DFT results

DFT (r2SCAN) gives Cu_Rh in tetragonal PdRh₂ (#139) (1 in every 18 substituted) a substitutional energy of 0.04 eV.
r2SCAN+SOC gives P_Ge in rhombohedral GeSi₁₂C (#160) (1 in every 4 substituted) (remark: doubtful: it includes the strain energy of another functional's geometry) a substitutional energy of 0.03 eV.